Computed values

r2SCAN meta-GGA gives a Ga atom (bonded to 4 O; 3.95 Å from the defect) at an O vacancy (charge +2; the missing O was bonded to 2 In, 1 Ga and 1 Zn; nearest metals In at 2.3 Å, Zn at 2.4 Å, In at 2.4 Å, Ga at 2.7 Å and Zn at 3.2 Å) in amorphous InGaZnO4 quenched at 3 K/ps (remark: such values missed their lab check; a learned potential made the glass) a quadrupole coupling C_Q of ⁷¹Ga of -22.0 MHz and a field-gradient asymmetry η of 0.70.